DFT results

SiC [P6<sub>3</sub>mc], N_i at the 30° C-core Shockley partial in the basal plane, 4H polytype, Burgers vector 1/3⟨1-100⟩, line along ⟨11-20⟩, glide plane (0001), core structure: glide set, with its core atoms paired along the line, one defect per 12.3 Å of line by r2SCAN meta-GGA (remark: this method missed its lab check in Si; the core shifts or is rebuilt, so it depends on the defects' spacing) -> dislocation binding energy with the Fermi level at the middle of the band gap, positive if attractive, defect charge 0 in the bulk and +1 at the dislocation core 3.27 eV, defect–dislocation binding energy for q = +1, positive for attraction 4.00 eV, defect–dislocation binding energy for q = 0, positive for attraction 3.27 eV, defect–dislocation binding energy for q = -1, positive for attraction 3.64 eV
Si [Fd-3m], undissociated screw dislocation with interstitial S at its core,, Burgers vector 1/2⟨110⟩, line along ⟨110⟩, core structure: glide set, reconstructed with a double period, one defect per 15.4 Å of line by r2SCAN meta-GGA (remark: this method missed its lab check) -> dislocation binding energy for a Fermi level 0.21 eV above the valence band maximum, positive if attractive 2.94 eV, dislocation binding energy for a Fermi level 0.57 eV above the valence band maximum, positive if attractive 2.94 eV
GaAs [F-43m], Cr substituting for Ga at the As core of the Lomer edge dislocation, Burgers vector 1/2⟨110⟩, line along ⟨110⟩, glide plane (001), core structure: 5/7 ring, one defect per 16.0 Å of line by dielectric-dependent r2SCAN hybrid on r2SCAN geometries (remark: the same calculation in r2SCAN missed its lab check in Si; may be much too strong, as the cell's other dislocations add to the shear; includes the potential of a charged line, which depends on the cell; the crystal between the cell's cores is strongly sheared) -> defect–dislocation binding energy for q = -1, positive for attraction 1.27 eV
InP [F-43m], In-site Sn at the 30° P-core Shockley partial, Burgers vector 1/6⟨112⟩, line along ⟨110⟩, glide plane (111), core structure: glide set, with its core atoms paired along the line, one defect per 16.7 Å of line by HSE06 on r2SCAN geometries (remark: the same calculation in r2SCAN missed its lab check in Si; includes the potential of a charged line, which depends on the cell) -> dislocation binding energy for a Fermi level 0.55 eV above the valence band maximum, positive if attractive 0.02 eV, dislocation binding energy for a Fermi level 1.29 eV above the valence band maximum, positive if attractive 0.53 eV
Ge [Fd-3m], Fe on Ge's site at the 30° Shockley partial, Burgers vector 1/6⟨112⟩, line along ⟨110⟩, glide plane (111), core structure: glide set, with its core atoms paired along the line, one defect per 16.1 Å of line by HSE06 on r2SCAN geometries (remark: the same calculation in r2SCAN missed its lab check in Si; an electronic state is unsure) -> defect–dislocation binding energy for q = -1, positive for attraction 0.76 eV